First-principles data

Formula; Space group; System; Method; Remark; Binding energy of one added Cd atom [eV]
Pb2ZrTiO6; P4mm; interstitial Cd; r2SCAN; may include the filling of a band; -4.75